According to r²SCAN, LuCu$_{3}$BeS$_{4}$ (Cc) has a net magnetic moment of 0.0 μB per atom.

According to r2SCAN+D4, P$_{2}$S$_{2}$ (P2$_{1}$/m) has a net magnetic moment of 0.0 μB per atom.

According to r²SCAN, Lu$_{2}$Hf$_{4}$O$_{11}$ (C2/m) has a net magnetic moment of 0.0 μB per atom.

At the r²SCAN level, ordered NiGa$_{0.5}$Al$_{0.5}$ (Fm-3m) shows a net magnetic moment of 0.0 μB per atom.

According to HSE, sodium phosphide (Fm-3m) has a net magnetic moment of 0.0 μB per atom.

At the HSE level, Pb$_{2}$YSbO$_{6}$ (C2/c) shows a net magnetic moment of 0.0 μB per atom.

According to r2SCAN+rVV10, EuPtBi (F-43m) has a net magnetic moment of 0.0 μB per atom.

According to r²SCAN, C$_{20}$Sb$_{3}$O$_{2}$F$_{5}$ (P1) has a net magnetic moment of 0.0 μB per atom.

According to r²SCAN, GdNbN$_{2}$ (R-3m) has a net magnetic moment of 1.7 μB per atom.

According to r²SCAN, Y4NiSb4 (Immm) has a net magnetic moment of 0.0 μB per atom.

According to GGA-PBE, MgTi3N (Pm-3m) has a net magnetic moment of 0.0 μB per atom.

According to r2SCAN+rVV10, AgMn2Se3 (Cmc21) has a net magnetic moment of 1.5 μB per atom.

At the GGA-PBE level, ZrCoP (Pnma) shows a net magnetic moment of 0.0 μB per atom.

At the r²SCAN level, CaCrF$_{6}$ (R-3) shows a net magnetic moment of 0.2 μB per atom.

At the r²SCAN level, Lu$_{3}$PtAg$_{2}$Al$_{3}$ (P-62m) shows a net magnetic moment of 0.0 μB per atom.

At the r²SCAN level, HfONH (Pnma) shows a net magnetic moment of 0.0 μB per atom.